Simulation summary

formula  space group  functional  calculated minimum direct band gap (G0W0+SOC) [eV]  calculated ΔE<sub>g</sub> (direct minus fundamental, SOC-corrected G0W0) [eV]
LiSr<sub>4</sub>B<sub>3</sub>N<sub>6</sub>  Im-3m  G0W0 from r2SCAN (with r2SCAN's spin-orbit coupling added)  4.86  0.92
Mg<sub>5</sub>Se<sub>4</sub>S  R-3m  G0W0 from r2SCAN (with r2SCAN's spin-orbit coupling added)  4.30  0.81
AgZn<sub>2</sub>AlTe<sub>4</sub>  I-4  G0W0 from r2SCAN (with r2SCAN's spin-orbit coupling added)  1.92  0.00
Ti<sub>8</sub>O<sub>13</sub>  R-3  G0W0 from r2SCAN  0.56  0.08
Mg4HgS5  R3m  G0W0 from r2SCAN (with r2SCAN's spin-orbit coupling added)  2.66  0.00
Sr2MgWO6  P21/c  G0W0 from r2SCAN (with r2SCAN's spin-orbit coupling added)  5.09  0.00
Mg3Hg2Se5  Imm2  G0W0 from r2SCAN (with r2SCAN's spin-orbit coupling added)  2.19  0.00
PbPtS  P2<sub>1</sub>3  G0W0 from r2SCAN (with r2SCAN's spin-orbit coupling added)  0.65  0.33
HgCd2Se3  Cc  G0W0 from r2SCAN (with r2SCAN's spin-orbit coupling added)  0.78  0.00
Hg<sub>2</sub>Nb<sub>2</sub>O<sub>7</sub> pyrochlore  -  G0W0 from r2SCAN (with r2SCAN's spin-orbit coupling added)  2.34  0.56
Hg2BeTe3  Cc  G0W0 from r2SCAN (with r2SCAN's spin-orbit coupling added)  1.01  0.00
Mg3Ga2Se6  P1  G0W0 from r2SCAN (with r2SCAN's spin-orbit coupling added)  3.25  0.00